Simulation summary

trigonal Ba3La6Co2Cu in P-31m by HSE06 => density of electronic states g(E) within roughly 0.4 eV on either side of the Fermi level 1.043 states/eV per atom
tetragonal YGaAl2 in P4/mmm by AM05 => density of electronic states g(E) within roughly 0.4 eV on either side of the Fermi level 0.351 states/eV per atom
tetragonal TaMoN in P4/nmm, substitutional As impurity at the N site (As_N), 12.5% As substitution by AM05 => density of electronic states g(E) within roughly 0.4 eV on either side of the Fermi level 0.264 states/eV per atom
Ta7NbC8 in R-3m, Cl substituting for C (site 1 of 4), 12.5% Cl by HISS => density of electronic states g(E) within roughly 0.4 eV on either side of the Fermi level 0.239 states/eV per atom
trigonal AlB3P2As2 in P3m1, neutral As monovacancy (V_As) (3-fold site), supercell of 32 atoms by PBEsol+D3(BJ) => density of electronic states g(E) within roughly 0.4 eV on either side of the Fermi level 0.095 states/eV per atom
monoclinic HfTa4VC4 in P2/m, neutral C monovacancy (v_C) (next to 2 Hf, 3 Ta and 1 V), supercell of 30 atoms by HSE06 => density of electronic states g(E) within roughly 0.4 eV on either side of the Fermi level 0.296 states/eV per atom
orthorhombic Sr4Pt3P in Pmm2, substitutional Na impurity at the Sr site (Na_Sr) (next to 4 P and 3 Pt), 1 out of 16 by PBEsol => density of electronic states g(E) within roughly 0.4 eV on either side of the Fermi level 0.339 states/eV per atom
Sc5Si2Sb in Fmmm, Nb substituting for Sc (9-fold site), 1 in 20 by HSE06 => density of electronic states g(E) within roughly 0.4 eV on either side of the Fermi level 0.760 states/eV per atom
rhombohedral Rh4NiSi2 in R-3m, substitutional Al impurity at the Si site (Al_Si), 1 out of 8 by HSE06 => density of electronic states g(E) within roughly 0.4 eV on either side of the Fermi level 0.328 states/eV per atom, spin polarization near the Fermi level -9.81 %
ZrIrGa2 in Cmcm, neutral Ga-on-Ir antisite, 32-atom cell by HSE06 => density of electronic states g(E) within roughly 0.4 eV on either side of the Fermi level 0.226 states/eV per atom
tetragonal CoRhNi4Si6 in I4/mmm by HSE06 => density of electronic states g(E) within roughly 0.4 eV on either side of the Fermi level 0.313 states/eV per atom
cubic MgScAu2 in Fm-3m by WC => density of electronic states g(E) within roughly 0.4 eV on either side of the Fermi level 0.530 states/eV per atom
tetragonal Sr8PtBi5 in I-4, neutral antisite Bi on the Sr sublattice (Bi_Sr) (3-fold site), supercell of 28 atoms by r2SCAN+D3(BJ) => density of electronic states g(E) within roughly 0.4 eV on either side of the Fermi level 0.453 states/eV per atom
K2HfTaO6 in Fm-3m, neutral Hf vacancy, 40-atom cell by HSE03 => density of electronic states g(E) within roughly 0.4 eV on either side of the Fermi level 0.644 states/eV per atom
TaPdNiTe3, 2D sheet by HSE03 (remark: doubtful) => density of electronic states g(E) within roughly 0.4 eV on either side of the Fermi level 0.277 states/eV per atom
trigonal Nb2Pt3S6Se4 in P3m1, neutral antisite Pt on the S sublattice (Pt_S) (site 3 of 6), supercell of 45 atoms by vdW-DF3-opt2 => density of electronic states g(E) within roughly 0.4 eV on either side of the Fermi level 0.339 states/eV per atom
trigonal HfCo2P2 in P-3m1, neutral Hf monovacancy (V_Hf), supercell of 30 atoms by r²SCAN => density of electronic states g(E) within roughly 0.4 eV on either side of the Fermi level 0.652 states/eV per atom
tetragonal Hf3Ru4Fe in P4/mmm, neutral Fe monovacancy (V_Fe), supercell of 32 atoms by r²SCAN => density of electronic states g(E) within roughly 0.4 eV on either side of the Fermi level 0.492 states/eV per atom, spin polarization near the Fermi level 8.97 %, net spin magnetisation per cell 12.35 Bohr magnetons, maximum spin magnetic moment on a single atom 3.432 Bohr magnetons
monoclinic Cu2NiPd4 in C2/m by BEEF-vdW => density of electronic states g(E) within roughly 0.4 eV on either side of the Fermi level 1.100 states/eV per atom, spin polarization near the Fermi level -31.37 %, maximum spin magnetic moment on a single atom 0.755 Bohr magnetons
orthorhombic NbPtB in Cmcm, substitutional Ga impurity at the B site (Ga_B), 1 out of 10 by r²SCAN => density of electronic states g(E) within roughly 0.4 eV on either side of the Fermi level 0.394 states/eV per atom
tetragonal Nb14MoIn in P4/mmm, neutral Nb monovacancy (V_Nb) (site 5 of 5), supercell of 32 atoms by HSEsol => density of electronic states g(E) within roughly 0.4 eV on either side of the Fermi level 0.852 states/eV per atom
tetragonal Ca2Ir4ZnGa3 in P-4m2 by LDA => density of electronic states g(E) within roughly 0.4 eV on either side of the Fermi level 0.387 states/eV per atom
orthorhombic V5Ru6Si in Cmmm by optB86b-vdW => density of electronic states g(E) within roughly 0.4 eV on either side of the Fermi level 1.078 states/eV per atom
monoclinic ordered Sn0.125Ge0.75Si0.125 in Cm, neutral Si monovacancy (V_Si) (next to 4 Ge), supercell of 48 atoms by LDA (remark: doubtful: a label or description may not fit the structure that was computed) => density of electronic states g(E) within roughly 0.4 eV on either side of the Fermi level 0.145 states/eV per atom
Ti3MoRu2 in P4/mmm, Ag substituting for Ru, 1 in 8 by LDA => density of electronic states g(E) within roughly 0.4 eV on either side of the Fermi level 0.713 states/eV per atom
rhombohedral Ta2Nb2TiC5 in R3m, substitutional vanadium impurity at the Nb site (site 2 of 2), 1 out of 8 by HSE06 => density of electronic states g(E) within roughly 0.4 eV on either side of the Fermi level 0.267 states/eV per atom
orthorhombic Ca2AgCu3Sn4 in C222, substitutional Y impurity at the Ca site (Y_Ca), 1 out of 6 by vdW-DF (remark: doubtful) => density of electronic states g(E) within roughly 0.4 eV on either side of the Fermi level 0.377 states/eV per atom
tetragonal VFe5Pd2 in I4/mmm by vdW-DF2 (remark: doubtful) => density of electronic states g(E) within roughly 0.4 eV on either side of the Fermi level 0.964 states/eV per atom, spin polarization near the Fermi level -40.96 %, maximum spin magnetic moment on a single atom 2.201 Bohr magnetons
orthorhombic Fe5Ni3 in Cmmm by r²SCAN (remark: doubtful: it relaxed to a cell whose proportions differ from the given one's by over 8%) => density of electronic states g(E) within roughly 0.4 eV on either side of the Fermi level 0.683 states/eV per atom, spin polarization near the Fermi level -59.88 %, maximum spin magnetic moment on a single atom 2.965 Bohr magnetons
tetragonal Ag3AuGeSb3 in P4/mmm by r²SCAN => density of electronic states g(E) within roughly 0.4 eV on either side of the Fermi level 0.475 states/eV per atom
tetragonal GeP, neutral antisite P on the Ge sublattice (P_Ge), supercell of 32 atoms by r²SCAN => density of electronic states g(E) within roughly 0.4 eV on either side of the Fermi level 0.223 states/eV per atom
tetragonal ordered SrAu2Ga0.5Al1.5 in P-4m2, neutral antisite Ga on the Al sublattice (Ga_Al) (4-fold site), supercell of 30 atoms by r²SCAN => density of electronic states g(E) within roughly 0.4 eV on either side of the Fermi level 0.423 states/eV per atom